Simulation summary

[r2SCAN] HLi (space group #194): energy relative to competing phases = 23 meV/atom
[r²SCAN, of the electrons alone, at long wavelengths] O4RbRe (space group #141): refractive index = 1.514, n_max − n_min = 0.030